BaLaAgSe$_2$S in Cmcm
functional: r2SCAN+rVV10
formation energy: -1.91 eV/atom

Ti$_3$Al$_2$O in P4$_1$32
functional: r2SCAN
resistivity at 300 K: 110.0 μΩ cm